BiSb3Se2Te4 (space group Cm), sheet, 2 layers; r2SCAN+D3(BJ); theoretical bandgap: 0.6 eV